{"formula": "monoclinic silicon ditelluride", "sg": "P2_1/c", "xc": "r2SCAN", "mean electron mass [m_e]": 0.77}
{"formula": "rhombohedral Li2SiSeO6", "sg": "R3", "case": "in the unit cell of Li2SiTeO6", "xc": "PBEsol", "mean electron mass [m_e]": 0.71}
{"formula": "tetragonal AgZnSbO4", "sg": "I-4", "xc": "r2SCAN", "mean electron mass [m_e]": 0.29}
{"formula": "orthorhombic bismuth orthoniobate", "sg": "Cmc2_1", "case": "-0.75% biaxial strain parallel to (001)", "xc": "PBEsol", "remark": "doubtful", "mean electron mass [m_e]": 0.75}